DFT results

| Formula | Symmetry | Theory | Result |
|---|---|---|---|
| AlLiZn | Imma, no. 74 | r²SCAN, from the optical spectrum | plasma frequency of the Drude term 5.26 eV |
| CCr₃Ge | Cmcm, no. 63 | DFT (PBEsol) | D_calc 7.34 g/cc; electronic DOS g(E_F) 1.09 per eV per atom |